Calculated properties

Formula & System & Method & Remark & Surface energy γ relative to the bulk crystal and gas-phase H$_{2}$ [J/m^2] \\
\hline
zinc-blende SiC & (110)-oriented surface, 6.2 Å film, hydrogen-capped & SCAN & doubtful: it includes the strain energy of another functional's geometry & -0.077 \\
Si-III & (110)-oriented surface, 7.0 Å film, hydrogen-capped & PET-OMat-S (machine-learned potential) & - & 0.029 \\